Simulation summary

| Compound | Space group | Case | Theory | Remark | Result |
|---|---|---|---|---|---|
| free-standing (100) film of 2 cation layers cut from body-centred tetragonal (P42/mnm) ZnO | - | indexing cell: 5.5 × 5.5 × 3.3 Å, adsorbates: none | LDA on r2SCAN+rVV10 geometries | not checked against measurements | surface energy (mean of both faces) 0.70 J/m²; relative energy (bulk P63mc wurtzite taken as zero) 461.7 meV per cation; energy of the crystal that it was cut from relative to the bulk wurtzite (P63mc) phase 73.0 meV per cation; absolute difference in E_vac between the top and bottom surfaces 0.00 eV |
| polar o-phase (Pca21) Hf0.5Zr0.5O2 (100) film with 4 layers of metal ions and vacuum on both sides | - | c-axis polarization, alternating hafnium and zirconium planes, H2O uptake of 2 per 26 Å² per side | HSE06 on r2SCAN+rVV10 geometries | the same calculation in r2SCAN+rVV10 missed its lab check | surface energy (mean of both faces, relative to the crystal and free H2O at 0 K) 0.02 J/m²; adsorption energy per H2O relative to the bare film (negative if favorable) -1.102 eV |
| free-standing (110) film of 16 cation layers cut from zinc blende (F-43m) AlN | - | indexing cell: 4.4 × 4.4 × 4.4 Å, adsorbates: none | PBEsol on r2SCAN+rVV10 geometries | not checked against measurements | surface energy (mean of both faces) 2.46 J/m²; relative energy (bulk P63mc wurtzite taken as zero) 302.8 meV per cation; energy of the crystal that it was cut from relative to the bulk wurtzite (P63mc) phase 44.7 meV per cation; absolute difference in E_vac between the top and bottom surfaces 0.00 eV |
| NiAl | Pm-3m | (2 2 -1) face, vicinal of (110), no reconstruction, lowest-energy step termination at mid-range μ in PBEsol, lowest CN = 7 (Al), Al step excess of +0.5 atoms per period over bulk and terrace contributions | RPBE on rescaled PBEsol geometries | not checked against measurements | surface energy (chemical potentials midway between the pure elements' limits) 1.67 J/m² |
| unsupported 8-cation-layer ZrO2 (-101) slab cleaved from the monoclinic P21/c phase | - | pristine surface | LDA on r2SCAN+rVV10 geometries | not checked against measurements | surface energy (mean of both faces) 1.52 J/m²; excess energy over the monoclinic bulk crystal (space group P21/c) 418.7 meV per cation; absolute difference in E_vac between the top and bottom surfaces 0.00 eV |
| a free-standing (100) film of 6 cation layers cut from non-polar orthorhombic (Pbcn) HfO2 | - | indexed on a 4.9 × 5.7 × 5.2 Å cell, with 1 × (O replaced by 2 F) on each face per 30 Å² cell | r2SCAN+rVV10 | not checked against measurements | surface energy (mean of both faces, relative to the crystal and free HF and H2O at 0 K) 0.70 J/m²; energy with respect to the bulk monoclinic (P21/c) phase and isolated HF and H2O molecules at 0 K 337.6 meV per cation; total energy of the corresponding bulk phase relative to the bulk m-phase (P21/c) 120.4 meV per cation; reaction energy relative to the bare film per O replaced by 2 F, consuming HF and releasing H2O (negative if favorable) -3.048 eV; absolute difference in E_vac between the top and bottom surfaces 0.00 eV; ionisation energy minus that of the adsorbate-free film (taken from the bulk valence band edge, mean of both sides) 0.73 eV |
| IrSi | Pnma | (110) surface, outer planes as cut: Si/Si/Ir2/Si at depths of 0.0/0.4/0.9/1.4 Å, axes: 5.6 × 3.3 × 6.3 Å | RPBE//rev-vdW-DF2 | not checked against measurements | surface energy (at mid-range chemical potentials) 1.64 J/m² |
| RhSi | Pnma | (101) surface, outer planes as cut: Rh2/Rh2/Si/Si at depths of 0.0/1.7/1.9/2.4 Å, axes: 5.6 × 3.1 × 6.4 Å | rev-vdW-DF2 | not checked against measurements | surface energy (at mid-range chemical potentials) 4.11 J/m²; surface energy (Si-poor limit) 3.49 J/m²; surface energy (Si-rich limit) 4.72 J/m² |